Computed values

Q: What does PBEsol ΔSCF on r2SCAN+rVV10 geometries give for a C atom (bonded to H and 2 C; C-C 1.38 to 1.45 Å) of intact adsorbed Pt(MeCp)Me3 on OH-terminated amorphous InGaZnO4 (6.9 OH nm⁻²) (adsorbate coverage of 0.86 per nm²) (remark: not checked against measurements; one small patch, and a learned potential made the glass; the surface is metastable, as it has a lower form; partly dissociated, with a bond stretched by over 18%; a bond of the surface opens)?
A: The core-level C 1s binding-energy shift (relative to C bonded to H, 2 C and Pt in gaseous Pt(MeCp)Me3, 1.43, 1.43 and 2.33 Å from its heavy neighbours) is -1.40 eV.

Q: What does PBEsol ΔSCF on r2SCAN+rVV10 geometries give for a C atom (in C5H7O2; bonded to O and 2 C; one of 2 alike) of reacted acetylacetone (enol) (split into C5H7O2 (on Hf) and H (on O)) on clean amorphous HfO2 surface (adsorbate coverage of 0.84 per nm²) (remark: not checked against measurements; one small patch, and a learned potential made the glass; other products may be lower; less sure, as electrons probably drifted into a level that the hole pulls down)?
A: The C 1s CLS relative to the C bonded to O and 2 C in gas-phase acetylacetone (Hacac), with C–O bond 1.25 Å and C–C bonds 1.43 to 1.50 Å is 0.09 eV.